Computed values

- hexagonal Hf5Ge3 (space group P6_3/mcm, No. 193), Pb substituting for Hf (Pb_Hf) (8-fold site), site fraction 1/20: rSCAN (remark: doubtful: it includes the strain energy of another functional's geometry) substitution energy 3.4 eV
- tetragonal ZnNi3Ca2Si4 (space group P-4m2, No. 115), neutral vacant Si site (Va_Si) (site 2 of 3), 30-atom cell, μi = μi(pure element): DFT (r2SCAN) formation energy 2.1 eV
- IrPdSi2 (space group P21/m): PET-OMat-S (machine-learned potential) bulk modulus 174 GPa
- trigonal ordered KHgAs0.5Sb0.5 (space group P3m1, No. 156), neutral As on the Sb site (As_Sb), 24 atoms per supercell: DFT (r2SCAN) (remark: doubtful) computed gap between filled and empty levels 0.000 eV